First-principles data

## ferroelectric LiTaO3 (R3c, No. 161), silver atom occupying a lithium lattice site
HSE06 results
remark: a charge may not be stable
0–0 transition energy for electron capture starting from charge state +1: 3.76 eV
lattice reorganization energy λ (e⁻ capture, initial q = +1): 1.47 eV
average phonon energy ⟨ħω⟩ for electron trapping at a defect of charge +1: 57 meV
lower-bound Huang-Rhys factor for capture of an electron by the defect with charge +1: 25.7
classical energy barrier to non-radiative electron capture by the defect in charge state +1: 0.90 eV
emission peak energy for radiative electron capture in charge state +1: 2.30 eV

## bare Mo(110), C atom (bonded to H and 2 C, and to Mo of the surface; C-C 1.48 to 1.50 Å, C-surface Mo 2.15 Å) of intact adsorbed Mo(C6H6)2, coverage 0.89 per nm²
r²SCAN ΔSCF on r²SCAN+rVV10 geometries results
remark: its lab check passed, but had no case like this; partly dissociated, with a bond stretched by over 18%
BE(C 1s) relative to the Fermi edge with single-line experimental calibration: 283.54 eV